compound & space group & system & theory & remark & result \\
\hline
InGaS3 & R3c & under biaxial strain of -3% in the (0001) plane & DFT (PBEsol) & - & frequency of the lowest Γ-point optical mode (negative values denote imaginary frequencies) 62.75 cm^-1 \\
KI & P6_3/mmc & pressurized to 1 GPa & PBE+D3(BJ) & - & frequency of the lowest Γ-point optical mode (negative values denote imaginary frequencies) 58.77 cm^-1 \\
ordered CdHf0.5Ti0.5O3 & R3 & - & MACE-MPA-0 (machine-learned potential) & - & frequency of the lowest Γ-point optical mode (negative values denote imaginary frequencies) 59.65 cm^-1 \\
Ge2As2S2Te3 & Cm & - & PET-OMat-S (machine-learned potential) & - & frequency of the lowest Γ-point optical mode (negative values denote imaginary frequencies) -147.1 cm^-1 \\
MoSeTe & P6_3mc & pressurized to 8 GPa & DFT-LDA & - & frequency of the lowest Γ-point optical mode (negative values denote imaginary frequencies) 47.02 cm^-1 \\
Sc2CH2 & I-4m2 & - & DFT (PBEsol) & - & frequency of the lowest Γ-point optical mode (negative values denote imaginary frequencies) 158.2 cm^-1 \\
2H-WSe2 & - & +2% uniaxial strain parallel to [11-20] & PBE+D3(BJ) & - & frequency of the lowest Γ-point optical mode (negative values denote imaginary frequencies) 25.28 cm^-1 \\
Ag2InGe & Fm-3m & - & DFT (PBEsol) & - & frequency of the lowest Γ-point optical mode (negative values denote imaginary frequencies) 69.73 cm^-1 \\
RbZn4As3 & P4/mmm & under biaxial strain of +0.75% in the (001) plane & PET-OMat-S (machine-learned potential) & - & frequency of the lowest Γ-point optical mode (negative values denote imaginary frequencies) 40.00 cm^-1 \\
ZrTa & P-3m1 & - & PET-OMAD-S (machine-learned potential) & - & frequency of the lowest Γ-point optical mode (negative values denote imaginary frequencies) -46.17 cm^-1 \\
SrBiCuS3 & Cmcm & - & AM05 & - & frequency of the lowest Γ-point optical mode (negative values denote imaginary frequencies) 43.54 cm^-1 \\
alpha-Zr & P63/mmc & -3% biaxial strain in the (10-10) plane & PET-OMat-S (machine-learned potential) & - & frequency of the lowest Γ-point optical mode (negative values denote imaginary frequencies) 62.40 cm^-1 \\
hcp Zn & P63/mmc & +2% uniaxial strain along [0001] & PET-OMat-S (machine-learned potential) & - & frequency of the lowest Γ-point optical mode (negative values denote imaginary frequencies) 61.07 cm^-1 \\
Ca4SbBiO & I4mm & - & DFT-LDA & - & frequency of the lowest Γ-point optical mode (negative values denote imaginary frequencies) 70.67 cm^-1 \\
TiIn3O6 & R3 & - & SevenNet-l3i5 (machine-learned potential) & - & frequency of the lowest Γ-point optical mode (negative values denote imaginary frequencies) 102.6 cm^-1 \\
ordered MoS1.5Se0.5 & P3m1 & -1.5% uniaxial strain parallel to [1-100] & GFN1-xTB (tight binding) & doubtful: it relaxed to a cell whose proportions differ from the given one's by over 8% & frequency of the lowest Γ-point optical mode (negative values denote imaginary frequencies) 19.44 cm^-1 \\
ordered Zr0.5Ti0.5CoBi & P-4m2 & keeping the ZrTiCo2Sb2 lattice & BLYP & - & frequency of the lowest Γ-point optical mode (negative values denote imaginary frequencies) 68.80 cm^-1 \\
KCo2Al9 & P6/mmm & - & MACE-MPA-0 (machine-learned potential) & - & frequency of the lowest Γ-point optical mode (negative values denote imaginary frequencies) 96.89 cm^-1 \\
MoNi & R-3m & - & PET-OMat-S (machine-learned potential) & - & frequency of the lowest Γ-point optical mode (negative values denote imaginary frequencies) 104.5 cm^-1 \\
La2MgGe3Si3 & Amm2 & - & SevenNet-0 (machine-learned potential) & doubtful: it relaxed to a cell whose proportions differ from the given one's by over 8% & frequency of the lowest Γ-point optical mode (negative values denote imaginary frequencies) -108.7 cm^-1 \\
HgAg6Cl8 & Fm-3m & - & GFN1-xTB (tight binding) & - & frequency of the lowest Γ-point optical mode (negative values denote imaginary frequencies) 25.52 cm^-1 \\
HfSSe & P3m1 & -0.75% uniaxial strain parallel to [1-100] & PET-OMAD-S+D3(BJ) (machine-learned potential) & - & frequency of the lowest Γ-point optical mode (negative values denote imaginary frequencies) 114.2 cm^-1 \\
AgCo3 & Pmmm & - & EAM (force field) & - & frequency of the lowest Γ-point optical mode (negative values denote imaginary frequencies) 114.2 cm^-1 \\
ordered PdCoSe0.5S0.5Te & P3m1 & - & PET-OMat-S (machine-learned potential) & - & frequency of the lowest Γ-point optical mode (negative values denote imaginary frequencies) -32.11 cm^-1 \\
Mn2SiMoO7 & Cm & - & PET-OMat-S (machine-learned potential) & - & frequency of the lowest Γ-point optical mode (negative values denote imaginary frequencies) 84.69 cm^-1 \\
NaCl-type SrS & - & +3% uniaxial deformation along [001], cell otherwise fixed & DFT (PBEsol) & - & frequency of the lowest Γ-point optical mode (negative values denote imaginary frequencies) 139.7 cm^-1 \\
AsNbO4 & P-1 & - & DFT (PBEsol) & - & frequency of the lowest Γ-point optical mode (negative values denote imaginary frequencies) 68.54 cm^-1; direction-averaged optical dielectric constant 5.499; mean long-wavelength refractive index 2.345 \\
cubic RbCdF3 & - & keeping the KCdF3 lattice & BLYP & - & frequency of the lowest Γ-point optical mode (negative values denote imaginary frequencies) 83.90 cm^-1 \\
GeS & - & two-dimensional (2D) nanosheet, isotropic in-plane strain of +1% & DFT (PBE) & - & frequency of the lowest Γ-point optical mode (negative values denote imaginary frequencies) 88.36 cm^-1 \\
NbCrGe & P3m1 & - & SevenNet-l3i5 (machine-learned potential) & doubtful: it relaxed to a cell whose proportions differ from the given one's by over 8% & frequency of the lowest Γ-point optical mode (negative values denote imaginary frequencies) 71.27 cm^-1 \\
ordered Ge0.75Sn0.25 & P-4m2 & - & GFN1-xTB (tight binding) & - & frequency of the lowest Γ-point optical mode (negative values denote imaginary frequencies) 28.94 cm^-1 \\
ordered ZnSe0.5Te0.5 & P3m1 & - & Stillinger-Weber (force field) & - & frequency of the lowest Γ-point optical mode (negative values denote imaginary frequencies) 76.21 cm^-1 \\